Relaxed structures from a DFT study of an O vacancy near the interface of amorphous Al2O3 on β-Ga2O3(-201)

They can include metastable forms and reference structures, such as a clean host or a free molecule. Learned potentials proposed many of the starting structures, and made any amorphous part.

A reaction's end (Al48Ga60H2O161, charge +2), relaxed in r2SCAN:
271
Lattice="10.5862 0 0 0.3246 10.5813 0 0 0 25.3893" pbc="T T T"
Al 6.737 2.936 0.06
Ga 5.932 8.672 0.118
Al 0.436 9.899 0.052
Ga 3.646 6.679 0.236
Ga 7.744 0.144 0.337
Ga 9.912 2.222 0.392
Ga 1.661 4.274 0.457
O 5.42 6.949 0.798
O 8.398 3.173 0.94
O 3.336 4.891 0.864
O 7.582 9.084 1.007
O 9.509 0.488 1.12
O 0.93 2.721 1.127
O 0.368 5.54 1.116
O 4.736 9.976 1.096
O 6.561 1.426 1.233
O 8.381 6.071 1.187
O 3.834 1.933 1.253
O 6.062 4.093 1.271
O 2.582 7.74 1.281
O 10.458 8.524 1.321
O 1.792 10.463 1.318
Ga 6.385 5.931 2.08
Ga 2.063 1.63 2.25
Ga 4.272 3.817 2.165
Ga 8.66 8.127 2.225
Ga 3.191 9.305 2.187
Ga 1.039 7.253 2.28
Ga 5.014 0.802 2.453
Ga 7.221 2.916 2.563
Ga 9.375 5.168 2.598
Ga 10.824 10.161 2.643
O 2.715 3.241 3.183
O 4.904 5.35 3.205
O 7.108 7.39 3.155
O 3.279 0.402 3.312
O 7.696 4.625 3.347
O 9.878 6.842 3.313
O 5.477 2.529 3.361
O 2.044 6.065 3.432
O 4.276 8.208 3.411
O 1.471 8.879 3.418
O 9.234 9.524 3.444
O 0.593 1.132 3.467
O 8.343 1.787 3.534
O 10.471 3.95 3.468
O 6.446 10.267 3.492
Ga 3.744 6.541 4.013
Ga 5.964 8.559 4.048
Ga 1.607 4.398 4.078
Ga 7.761 0.152 4.177
Ga 9.994 2.308 4.179
Ga 3.176 0.541 5.19
Ga 5.354 2.666 5.24
Ga 7.548 4.79 5.24
Ga 9.744 6.936 5.216
Ga 1.368 8.992 5.277
O 4.889 0.963 5.708
O 7.078 3.085 5.712
O 9.273 5.222 5.681
O 0.859 7.305 5.743
O 3.065 9.441 5.747
O 4.198 3.873 5.938
O 1.458 4.507 5.926
O 6.393 5.994 5.931
O 3.644 6.633 5.893
O 8.574 8.111 5.949
O 5.846 8.733 5.911
O 7.672 0.302 6
O 2.035 1.746 5.954
O 9.854 2.426 5.999
O 10.768 10.207 5.97
Ga 0.49 1.161 7.005
Ga 8.087 2.055 7.037
Ga 2.658 3.276 6.986
Ga 10.277 4.17 7.006
Ga 4.838 5.406 6.958
Ga 1.889 6.261 6.988
Ga 7.032 7.519 6.982
Ga 4.082 8.378 6.976
Ga 9.217 9.629 7.011
Ga 6.239 10.508 7.001
O 9.305 0.805 8.009
O 6.524 1.48 7.997
O 0.903 2.922 7.997
O 8.707 3.611 7.993
O 3.086 5.036 7.988
O 0.326 5.693 7.991
O 5.271 7.141 7.981
O 2.515 7.804 7.971
O 7.448 9.26 7.998
O 4.7 9.916 7.984
O 1.537 0.077 8.203
O 3.715 2.203 8.189
O 5.889 4.333 8.189
O 8.084 6.438 8.191
O 10.266 8.54 8.203
Ga 3.225 0.529 8.777
Ga 5.384 2.672 8.803
Ga 7.56 4.789 8.817
Ga 9.764 6.875 8.81
Ga 1.369 8.983 8.789
Ga 9.197 0.915 9.88
Ga 0.79 3.047 9.87
Ga 2.978 5.154 9.871
Ga 5.171 7.257 9.86
Ga 7.347 9.369 9.872
O 0.314 1.354 10.402
O 2.497 3.464 10.398
O 4.678 5.581 10.423
O 6.87 7.68 10.414
O 9.046 9.805 10.409
O 5.857 0.001 10.601
O 3.118 0.647 10.627
O 8.034 2.123 10.621
O 10.209 4.247 10.617
O 1.818 6.345 10.646
O 4 8.448 10.604
O 1.251 9.097 10.638
O 5.291 2.781 10.656
O 7.468 4.9 10.672
O 9.662 6.993 10.663
Ga 1.353 0.282 11.638
Ga 6.481 1.533 11.643
Ga 4.64 9.987 11.62
Ga 3.531 2.412 11.672
Ga 8.667 3.661 11.657
Ga 5.696 4.531 11.715
Ga 0.259 5.765 11.682
Ga 7.89 6.63 11.72
Ga 2.455 7.872 11.654
Ga 10.085 8.737 11.674
O 1.987 1.807 12.645
O 10.706 10.287 12.633
O 4.737 1.17 12.71
O 6.93 3.294 12.731
O 4.128 3.956 12.667
O 6.323 6.066 12.705
O 8.528 8.173 12.664
O 2.88 9.609 12.659
O 7.521 0.449 12.829
O 9.715 2.582 12.829
O 1.3 4.676 12.843
O 9.117 5.404 12.773
O 0.686 7.526 12.773
O 5.68 8.909 12.819
O 3.462 6.841 12.933
Ga 9.217 0.904 13.347
Ga 0.822 3.002 13.393
Ga 7.363 9.353 13.399
Ga 2.966 5.15 13.455
Ga 5.156 7.27 13.458
Al 2.805 9.719 14.427
Al 4.681 1.198 14.512
Al 6.888 3.365 14.527
Al 9.145 5.465 14.599
Al 0.574 7.617 14.585
O 4.463 10.139 14.941
O 6.309 1.744 15.006
O 8.543 3.843 15.094
O 0.197 5.949 15.111
O 2.183 8.211 15.134
O 1.305 0.219 15.152
O 9.093 0.975 15.187
O 0.748 2.896 15.222
O 5.669 4.512 15.206
O 7.273 9.475 15.242
O 3.537 2.292 15.349
O 2.886 5.03 15.263
O 8.021 6.653 15.312
O 5.337 7.358 15.303
O 10.002 8.731 15.382
Al 6.436 6.053 15.911
Al 1.875 1.696 15.998
Al 7.322 0.637 16.095
Al 4.074 3.878 16.085
Al 5.576 9.033 16.148
Al 9.656 2.695 16.211
Al 10.509 10.326 16.161
Al 1.369 5.127 16.431
Al 8.473 8.269 16.397
Al 2.374 8.275 16.927
O 5.676 0.101 17.071
O 0.126 1.336 17.128
O 7.994 2.188 17.124
O 10.485 4.145 17.18
O 8.75 10.163 17.215
O 1.534 6.756 17.329
O 6.764 8.048 17.317
O 3.97 9.023 17.254
O 2.657 4.146 17.431
O 6.932 5.217 17.387
O 2.631 1.01 17.536
O 1.056 9.396 17.455
O 5.106 3.475 17.664
O 9.319 7.168 17.688
Al 4.117 0.116 17.904
Al 6.978 3.383 18.085
Al 1.115 0.374 18.254
Al 8.208 5.927 18.342
Al 0.34 7.411 18.625
Al 3.823 4.076 18.713
Al 7.817 0.562 18.765
Al 10.225 4.091 18.905
O 8.472 4.249 18.999
Al 6.644 8.266 19.078
O 6.633 1.911 19.204
O 10.747 5.731 19.52
O 2.144 7.86 19.647
O 4.383 0.41 19.667
O 4.217 5.505 19.679
O 7.48 6.792 19.711
O 4.949 8.308 19.701
O 7.564 9.63 19.673
O 1.199 0.142 19.934
O 9.159 0.661 19.879
O 0.458 2.865 19.884
O 10.327 8.542 19.905
O 3.501 2.913 20.016
Al 3.656 7.13 20.094
Al 5.21 2.013 20.282
Al 10.571 1.239 20.839
Al 1.95 3.058 20.82
Al 1.272 9.054 20.825
Al 9.069 9.569 20.786
Al 4.425 9.671 20.783
O 5.805 3.652 21.058
Al 0.396 5.864 21.245
Al 5.053 5.257 21.357
Al 8.001 6.485 21.365
O 1.674 4.653 21.682
O 9.308 5.255 21.802
O 4.134 6.825 21.8
O 2.937 9.416 21.779
O 8.64 8.026 21.912
O 10.649 10.191 21.878
O 5.35 1.41 22.015
O 1.577 1.816 21.966
O 0.932 7.343 22.007
O 6.46 6.155 22.126
O 5.571 9.256 22.066
O 9.519 2.153 22.27
O 8.159 10.56 22.311
Al 6.165 0 22.73
Al 5.483 3.055 22.773
Al 9.148 3.776 22.814
O 4.285 4.402 22.824
Al 5.497 7.599 22.827
Al 9.372 0.488 23.124
Al 2.633 4.759 23.193
H 7.586 2.419 23.254
O 7.37 3.364 23.416
Al 3.107 9.414 23.563
Al 1.733 1.722 23.688
Al 0.974 7.378 23.737
Al 8.621 8.248 23.664
O 6.914 7.943 24.003
O 3.051 0.544 24.123
O 2.051 3.403 24.183
O 2.172 6.131 24.238
O 9.862 7.026 24.246
O 4.271 8.155 24.195
O 1.522 8.964 24.271
O 0.181 1.058 24.365
O 9.824 4.177 24.385
O 9.44 9.683 24.366
O 5.327 2.455 24.468
O 6.196 10.494 24.494
H 8.118 1.355 24.558
Al 4.486 0.969 25.188
Al 9.59 5.659 25.321

A reaction's end (Al48Ga60H2O161, charge +2), relaxed in r2SCAN:
271
Lattice="10.5862 0 0 0.3246 10.5813 0 0 0 25.3893" pbc="T T T"
Al 0.508 9.881 0.074
Ga 3.656 6.661 0.242
Ga 5.968 8.64 0.18
Ga 1.603 4.313 0.337
Ga 7.784 0.117 0.372
Ga 9.774 2.342 0.766
O 3.31 4.868 0.824
O 5.423 6.949 0.84
O 6.942 1.702 0.969
O 0.968 2.706 1.042
O 9.573 0.485 1.143
O 0.383 5.607 1.102
O 7.587 9.102 1.066
O 4.792 9.99 1.081
O 6.086 4.145 1.241
O 8.37 6.263 1.226
O 3.911 1.901 1.28
O 2.588 7.723 1.283
O 10.486 8.551 1.321
O 1.846 10.46 1.312
O 8.753 3.612 1.497
Ga 4.252 3.841 2.143
Ga 2.035 1.639 2.244
Ga 6.394 5.964 2.157
Ga 8.655 8.059 2.236
Ga 3.171 9.282 2.196
Ga 1.03 7.201 2.262
Ga 7.237 3 2.527
Ga 4.908 0.809 2.55
Ga 9.347 5.084 2.579
Ga 10.812 10.122 2.666
O 2.727 3.222 3.178
O 4.868 5.351 3.198
O 7.082 7.433 3.214
O 3.227 0.391 3.34
O 5.509 2.522 3.317
O 9.882 6.799 3.313
O 0.554 1.143 3.428
O 7.597 4.736 3.41
O 2.055 6.059 3.443
O 4.271 8.228 3.418
O 1.472 8.865 3.423
O 8.324 1.807 3.535
O 9.214 9.504 3.451
O 6.444 10.308 3.454
O 10.506 3.965 3.561
Ga 3.738 6.557 4.027
Ga 1.636 4.393 4.103
Ga 5.952 8.604 4.066
Ga 7.766 0.167 4.168
Ga 9.98 2.32 4.199
Ga 3.156 0.544 5.23
Ga 5.362 2.679 5.218
Ga 9.739 6.92 5.204
Ga 7.53 4.814 5.28
Ga 1.361 8.98 5.284
O 4.885 0.972 5.678
O 7.073 3.095 5.722
O 9.26 5.223 5.723
O 0.85 7.298 5.752
O 3.057 9.437 5.758
O 4.199 3.875 5.928
O 3.643 6.646 5.903
O 5.841 8.762 5.92
O 7.663 0.3 5.994
O 2.015 1.757 5.955
O 9.842 2.419 6.018
O 1.474 4.515 5.952
O 6.372 6.015 5.962
O 8.576 8.1 5.956
O 10.765 10.208 5.965
Ga 0.476 1.162 7.017
Ga 8.082 2.057 7.041
Ga 2.656 3.284 6.993
Ga 10.271 4.171 7.024
Ga 4.83 5.412 6.972
Ga 1.882 6.261 6.998
Ga 7.03 7.529 6.995
Ga 4.074 8.381 6.994
Ga 9.213 9.623 7.004
Ga 6.234 10.513 6.996
O 9.297 0.797 8.011
O 6.516 1.479 7.992
O 0.899 2.921 8.006
O 8.702 3.605 8.009
O 3.095 5.04 7.996
O 0.328 5.689 8.011
O 5.265 7.157 7.995
O 2.507 7.805 7.98
O 7.444 9.262 8
O 4.69 9.933 7.978
O 1.532 0.078 8.203
O 3.712 2.204 8.183
O 5.885 4.335 8.195
O 8.078 6.441 8.204
O 10.261 8.541 8.205
Ga 3.217 0.535 8.783
Ga 5.38 2.673 8.803
Ga 7.556 4.79 8.823
Ga 9.761 6.876 8.812
Ga 1.362 8.985 8.793
Ga 9.195 0.911 9.881
Ga 0.788 3.046 9.877
Ga 2.981 5.153 9.878
Ga 5.172 7.258 9.871
Ga 7.347 9.367 9.874
O 0.313 1.35 10.403
O 2.498 3.461 10.397
O 4.68 5.58 10.428
O 6.871 7.68 10.421
O 9.045 9.802 10.413
O 3.116 0.646 10.63
O 8.032 2.119 10.62
O 10.207 4.245 10.62
O 1.819 6.345 10.648
O 3.997 8.45 10.604
O 1.25 9.097 10.64
O 6.179 10.579 10.599
O 5.289 2.776 10.655
O 7.466 4.898 10.678
O 9.662 6.993 10.666
Ga 1.352 0.279 11.642
Ga 6.48 1.529 11.64
Ga 4.64 9.985 11.621
Ga 3.531 2.409 11.673
Ga 8.666 3.658 11.656
Ga 5.698 4.528 11.718
Ga 0.258 5.764 11.682
Ga 7.89 6.627 11.725
Ga 2.454 7.871 11.655
Ga 10.085 8.733 11.677
O 1.986 1.806 12.642
O 10.706 10.283 12.633
O 4.738 1.164 12.708
O 6.931 3.288 12.729
O 4.129 3.953 12.665
O 6.324 6.063 12.708
O 8.53 8.169 12.667
O 2.881 9.606 12.66
O 7.519 0.445 12.826
O 9.714 2.579 12.826
O 1.302 4.673 12.836
O 9.117 5.399 12.773
O 0.69 7.522 12.773
O 5.68 8.906 12.819
O 3.464 6.838 12.93
Ga 9.216 0.901 13.34
Ga 0.822 3.001 13.386
Ga 2.966 5.148 13.448
Ga 7.363 9.348 13.398
Ga 5.157 7.268 13.459
Al 2.809 9.708 14.428
Al 4.685 1.189 14.509
Al 6.891 3.359 14.524
Al 9.146 5.459 14.599
Al 0.58 7.607 14.586
O 4.466 10.132 14.943
O 6.313 1.737 15.003
O 1.309 0.216 15.136
O 8.546 3.835 15.093
O 0.2 5.938 15.105
O 2.19 8.2 15.136
O 9.097 0.966 15.179
O 0.754 2.894 15.214
O 5.672 4.51 15.194
O 7.274 9.468 15.24
O 3.541 2.289 15.335
O 2.887 5.023 15.254
O 8.021 6.649 15.304
O 5.335 7.354 15.303
O 10.003 8.719 15.375
Al 6.437 6.05 15.905
Al 1.882 1.69 15.981
Al 7.328 0.626 16.086
Al 4.08 3.874 16.071
Al 10.514 10.315 16.148
Al 9.663 2.684 16.202
Al 5.578 9.027 16.151
Al 1.373 5.112 16.421
Al 8.477 8.257 16.394
Al 2.377 8.262 16.934
O 5.682 0.093 17.07
O 0.132 1.331 17.114
O 8.003 2.171 17.117
O 10.493 4.132 17.172
O 8.759 10.152 17.206
O 1.529 6.739 17.323
O 6.765 8.037 17.313
O 3.975 9.015 17.263
O 2.673 4.151 17.425
O 6.93 5.213 17.379
O 1.066 9.397 17.424
O 2.644 1.009 17.521
O 5.119 3.47 17.64
O 9.318 7.143 17.679
Al 4.127 0.116 17.909
Al 6.984 3.374 18.071
Al 1.13 0.363 18.223
Al 8.204 5.912 18.343
Al 0.336 7.356 18.624
Al 7.824 0.565 18.746
Al 3.856 4.1 18.692
Al 10.217 4.069 18.892
O 8.468 4.226 18.974
Al 6.645 8.251 19.074
O 6.639 1.906 19.186
O 10.72 5.7 19.532
O 2.146 7.844 19.617
O 7.57 9.621 19.645
O 4.384 0.421 19.672
O 4.248 5.527 19.66
O 7.481 6.778 19.713
O 4.961 8.319 19.726
O 0.474 2.84 19.85
O 1.204 0.11 19.898
O 9.163 0.661 19.873
O 10.328 8.519 19.866
O 3.543 2.936 19.991
Al 3.659 7.136 20.094
Al 5.235 2.038 20.276
Al 9.07 9.531 20.73
Al 10.609 1.23 20.789
Al 1.978 3.067 20.762
Al 1.27 9.023 20.782
Al 4.419 9.685 20.789
O 5.872 3.687 21.029
Al 5.075 5.272 21.342
Al 0.332 5.777 21.275
Al 8.001 6.458 21.375
O 1.688 4.632 21.638
O 9.241 5.189 21.816
O 4.122 6.836 21.798
O 2.914 9.385 21.758
O 10.648 10.148 21.829
O 1.659 1.781 21.873
O 8.64 8.017 21.892
O 5.395 1.447 21.995
O 0.896 7.279 21.986
O 6.448 6.203 22.13
O 5.518 9.308 22.13
O 9.552 2.154 22.337
O 8.152 10.5 22.265
Al 6.177 0.049 22.729
Al 5.6 3.091 22.763
O 4.314 4.408 22.773
Al 5.49 7.612 22.832
Al 9.353 0.475 22.986
Al 8.95 3.734 22.969
Al 2.661 4.75 23.137
Al 3.122 9.344 23.537
Al 1.97 1.691 23.561
O 7.242 3.491 23.624
Al 8.596 8.346 23.624
Al 0.954 7.348 23.711
O 6.905 8.009 24.015
O 3.17 0.457 24.068
O 2.079 3.37 24.108
O 0.475 0.851 24.195
O 2.134 6.078 24.222
O 4.267 8.101 24.211
O 9.84 7.184 24.275
O 1.53 8.92 24.258
H 10.483 1.619 24.405
O 5.101 2.484 24.426
O 9.787 4.38 24.384
O 9.361 9.865 24.386
O 6.047 0.033 24.522
H 9.066 2.006 24.732
Al 4.525 0.941 25.185
Al 6.519 3.1 25.248
Al 9.555 5.803 25.347

A reaction's end (Al48Ga60H2O161, charge +2), relaxed in r2SCAN:
271
Lattice="10.5862 0 0 0.3246 10.5813 0 0 0 25.3893" pbc="T T T"
Al 0.438 9.959 0.04
Ga 5.924 8.66 0.145
Ga 3.662 6.686 0.244
Ga 7.732 0.082 0.434
Ga 1.72 4.329 0.404
Ga 10.013 2.354 0.484
O 5.423 6.96 0.83
O 3.396 4.888 0.861
O 6.853 1.679 0.97
O 9.486 0.589 1.075
O 1.094 2.738 1.102
O 0.393 5.554 1.063
O 7.547 9.06 1.074
O 4.743 9.991 1.086
O 6.117 4.152 1.236
O 8.378 6.174 1.194
O 3.911 1.909 1.297
O 2.566 7.732 1.271
O 10.455 8.574 1.312
O 1.787 10.475 1.319
O 8.855 3.461 1.414
Ga 6.422 5.95 2.121
Ga 4.298 3.832 2.203
Ga 8.673 8.037 2.22
Ga 3.156 9.287 2.191
Ga 2.065 1.64 2.298
Ga 1.021 7.215 2.266
Ga 4.924 0.806 2.537
Ga 7.309 2.939 2.469
Ga 9.383 5.011 2.528
Ga 10.819 10.135 2.641
O 2.774 3.221 3.236
O 4.92 5.353 3.218
O 7.111 7.399 3.203
O 3.236 0.384 3.343
O 5.538 2.52 3.305
O 9.895 6.768 3.275
O 0.564 1.128 3.443
O 7.656 4.67 3.364
O 2.072 6.048 3.416
O 4.278 8.218 3.398
O 1.47 8.859 3.414
O 9.22 9.51 3.418
O 6.452 10.29 3.438
O 8.324 1.784 3.56
O 10.532 3.951 3.561
Ga 3.754 6.55 4.016
Ga 5.965 8.58 4.041
Ga 1.653 4.394 4.113
Ga 7.769 0.145 4.175
Ga 9.983 2.309 4.186
Ga 3.17 0.534 5.238
Ga 5.377 2.671 5.207
Ga 7.547 4.794 5.236
Ga 9.749 6.903 5.178
Ga 1.365 8.973 5.278
O 4.902 0.962 5.667
O 7.082 3.089 5.724
O 9.268 5.212 5.708
O 0.86 7.283 5.731
O 3.064 9.424 5.745
O 4.212 3.861 5.929
O 6.393 5.993 5.942
O 3.653 6.633 5.892
O 8.592 8.09 5.936
O 5.854 8.744 5.899
O 7.67 0.284 5.996
O 2.027 1.748 5.959
O 9.852 2.413 6.012
O 1.484 4.511 5.956
O 10.772 10.199 5.963
Ga 0.483 1.156 7.014
Ga 8.091 2.052 7.038
Ga 2.668 3.276 6.996
Ga 10.277 4.164 7.018
Ga 4.846 5.398 6.96
Ga 1.889 6.252 6.994
Ga 7.043 7.513 6.973
Ga 4.085 8.367 6.98
Ga 9.221 9.611 7.002
Ga 6.246 10.503 6.991
O 9.304 0.791 8.008
O 6.526 1.47 7.991
O 0.906 2.915 8.004
O 8.713 3.598 8.01
O 3.104 5.033 7.993
O 0.333 5.684 8.006
O 5.276 7.145 7.981
O 2.514 7.798 7.969
O 7.451 9.248 7.991
O 4.697 9.923 7.963
O 1.54 0.069 8.199
O 3.723 2.193 8.184
O 5.892 4.328 8.195
O 8.085 6.434 8.197
O 10.27 8.532 8.2
Ga 3.227 0.523 8.781
Ga 5.391 2.664 8.802
Ga 7.564 4.784 8.819
Ga 9.766 6.869 8.81
Ga 1.371 8.977 8.79
Ga 9.197 0.908 9.879
Ga 0.79 3.042 9.875
Ga 2.984 5.149 9.875
Ga 5.176 7.253 9.861
Ga 7.35 9.361 9.867
O 0.316 1.347 10.4
O 2.501 3.457 10.395
O 4.683 5.578 10.426
O 6.873 7.676 10.416
O 9.047 9.798 10.407
O 3.119 0.64 10.628
O 8.034 2.116 10.62
O 10.211 4.242 10.622
O 1.823 6.34 10.648
O 4.001 8.444 10.601
O 1.253 9.092 10.638
O 6.182 10.575 10.596
O 5.292 2.773 10.654
O 7.47 4.895 10.675
O 9.665 6.99 10.664
Ga 1.353 0.276 11.64
Ga 6.482 1.526 11.64
Ga 4.642 9.981 11.62
Ga 3.533 2.408 11.672
Ga 8.667 3.655 11.657
Ga 5.7 4.526 11.717
Ga 0.26 5.762 11.684
Ga 7.892 6.625 11.722
Ga 2.457 7.867 11.655
Ga 10.085 8.731 11.674
O 1.987 1.804 12.642
O 10.706 10.281 12.632
O 4.737 1.163 12.708
O 6.931 3.288 12.731
O 4.13 3.952 12.666
O 6.325 6.061 12.708
O 8.53 8.168 12.666
O 2.881 9.603 12.66
O 7.52 0.442 12.826
O 9.715 2.576 12.827
O 1.303 4.672 12.842
O 9.119 5.401 12.774
O 0.689 7.522 12.774
O 5.681 8.904 12.82
O 3.464 6.837 12.934
Ga 9.217 0.898 13.344
Ga 0.822 2.999 13.39
Ga 7.364 9.347 13.402
Ga 2.968 5.146 13.456
Ga 5.158 7.265 13.46
Al 2.804 9.71 14.43
Al 4.679 1.192 14.511
Al 6.888 3.361 14.527
Al 9.144 5.463 14.6
Al 0.572 7.613 14.587
O 4.461 10.134 14.943
O 6.308 1.739 15.002
O 1.304 0.218 15.143
O 8.544 3.841 15.09
O 0.197 5.946 15.112
O 2.181 8.205 15.141
O 9.091 0.967 15.183
O 0.747 2.897 15.219
O 5.669 4.508 15.206
O 7.271 9.47 15.244
O 3.536 2.291 15.344
O 2.885 5.028 15.264
O 8.02 6.651 15.313
O 5.336 7.355 15.305
O 9.999 8.726 15.384
Al 6.435 6.05 15.912
Al 1.875 1.694 15.989
Al 7.321 0.635 16.093
Al 4.073 3.876 16.086
Al 9.654 2.694 16.207
Al 5.573 9.029 16.152
Al 10.509 10.323 16.157
Al 1.367 5.124 16.432
Al 8.471 8.263 16.401
Al 2.365 8.271 16.938
O 5.673 0.097 17.07
O 0.123 1.338 17.121
O 7.993 2.19 17.109
O 10.483 4.145 17.179
O 8.745 10.16 17.216
O 1.523 6.75 17.341
O 6.758 8.044 17.322
O 3.966 9.018 17.261
O 2.659 4.15 17.434
O 6.929 5.216 17.388
O 1.055 9.405 17.445
O 2.632 1.012 17.529
O 5.105 3.474 17.664
O 9.312 7.16 17.695
Al 4.114 0.116 17.904
Al 6.979 3.378 18.079
Al 1.115 0.379 18.242
Al 8.204 5.919 18.351
Al 0.329 7.387 18.645
Al 3.828 4.087 18.713
Al 7.812 0.548 18.762
Al 10.215 4.082 18.901
O 8.463 4.234 18.992
Al 6.635 8.255 19.083
O 6.636 1.901 19.189
O 10.7 5.721 19.55
O 2.128 7.861 19.641
O 4.378 0.416 19.666
O 4.217 5.522 19.675
O 7.474 6.783 19.72
O 4.945 8.313 19.723
O 7.556 9.62 19.674
O 1.194 0.145 19.921
O 9.154 0.651 19.876
O 0.466 2.855 19.861
O 10.319 8.54 19.903
O 3.513 2.922 20.017
Al 3.64 7.138 20.103
Al 5.222 2.022 20.27
Al 10.567 1.256 20.813
Al 1.953 3.055 20.807
Al 1.266 9.061 20.803
Al 9.059 9.557 20.78
Al 4.42 9.685 20.791
O 5.843 3.675 21.028
Al 5.058 5.271 21.344
Al 0.334 5.805 21.285
Al 7.987 6.476 21.382
O 1.672 4.646 21.655
O 4.108 6.837 21.808
O 2.919 9.406 21.769
O 1.567 1.809 21.948
O 9.236 5.209 21.858
O 8.637 8.017 21.92
O 10.664 10.178 21.869
O 5.386 1.422 21.991
O 0.896 7.29 22.021
O 6.434 6.196 22.128
O 5.545 9.292 22.102
O 9.483 2.163 22.253
O 8.177 10.53 22.298
Al 6.188 0.027 22.727
Al 5.537 3.069 22.746
O 4.295 4.411 22.776
Al 5.474 7.619 22.828
Al 8.914 3.716 22.883
Al 9.403 0.503 23.063
Al 2.649 4.776 23.147
O 7.197 3.466 23.608
Al 3.067 9.399 23.552
Al 1.73 1.739 23.671
Al 0.949 7.356 23.748
Al 8.598 8.279 23.664
H 7.995 1.865 23.984
O 6.891 7.985 24.014
O 3.014 0.514 24.124
O 2.038 3.432 24.139
O 2.175 6.118 24.244
O 4.252 8.163 24.21
O 9.829 7.039 24.262
O 1.474 8.961 24.258
O 0.187 1.071 24.355
O 5.045 2.474 24.411
O 9.717 4.099 24.439
O 9.347 9.777 24.402
O 5.965 0.004 24.521
H 8.419 1.499 24.501
Al 4.439 0.945 25.177
Al 6.432 3.099 25.253
Al 9.55 5.647 25.327
